{"compound": "corundum (Al₂O₃)", "system": "Ni interstitial defect, charge +3, spin 1/2, about Ci symmetry, nucleus: Al with 6 O at 1.80 to 2.12 Å, 2.85 Å from the atom with the most spin, mean of 2 alike", "method": "DFT-HSE06", "remark": "the isotropic part lacks core polarization", "²⁷Al Fermi contact coupling A_iso [MHz]": -3.19, "axial part b of the aluminum-27 hyperfine interaction (A∥ = A_iso + 2b) [MHz]": 0.73}
{"compound": "wurtzite AlN", "space_group": "P63mc", "system": "Mg on Al's site next to interstitial H, charge -1, spin 1/2, about Cs symmetry, nucleus: Al with 4 N at 1.87 to 1.92 Å and 1 H at 1.97 Å, 1.97 Å from the atom with the most spin, mean of 2 alike", "method": "PBEsol on HSE06 geometries", "remark": "this charge is never the stable one; the isotropic part lacks core polarization", "²⁷Al Fermi contact coupling A_iso [MHz]": -2.34, "axial part b of the aluminum-27 hyperfine interaction (A∥ = A_iso + 2b) [MHz]": 1.62}